Simulation summary

crystal  symmetry  system  method  result
(100)-oriented MnP-type palladium monosilicide surface  Pnma, orthorhombic  thickness t = 13.9 Å  PBEsol  mean distance to the nearest neighbour 2.413 Å; distance between the film's outermost nuclei 12.84 Å; shortest distance between two atoms 2.363 Å
(110)-oriented MoGeSi surface  I4mm, tetragonal  thickness t = 9.2 Å  PBEsol  mean distance to the nearest neighbour 2.554 Å; distance between the film's outermost nuclei 7.082 Å; shortest distance between two atoms 2.504 Å
(110)-oriented NbW2Si6 surface  C2/m, monoclinic  thickness t = 8.6 Å  PBE  mean distance to the nearest neighbour 2.526 Å; distance between the film's outermost nuclei 8.127 Å; shortest distance between two atoms 2.426 Å
MoSeS  C2/m  sheet, 1 layer  PBE+D3(BJ)  mean distance to the nearest neighbour 2.442 Å; height between the outermost atoms 3.449 Å; lattice constant a 3.215 Å; lattice constant b 5.556 Å